Calculated properties

| crystal | symmetry | case | theory | remark | result |
|---|---|---|---|---|---|
| MnPd2Pb | Fm-3m | +2.4% biaxial strain in the (001) plane | AM05 | doubtful | energy relative to the unstrained structure 2.712 meV per atom |
| Hf2N2Se | Immm | - | r2SCAN | - | computed energy band gap 2.4 eV |